Computed values

## Nb3Sb [Pm-3n], +2% uniaxial strain along [001], other dimensions held
r2SCAN meta-GGA results
N(E) within ~0.2 eV of E_F: 0.502 states/eV per atom
strain-induced change in total energy: 6.936 meV per atom
σ (uniaxial, tension positive): 6.229 GPa